At the r²SCAN+D3(BJ) level, C₁₃H₁₆Ru (P2₁2₁2₁) (external pressure of 8 GPa) (remark: doubtful) shows a hole effective mass mh* harmonically averaged over directions of 4.820 mₑ.
According to EV93, Pb5CdSe3Te3 (P3m1) has a hole effective mass mh* harmonically averaged over directions of 0.220 mₑ.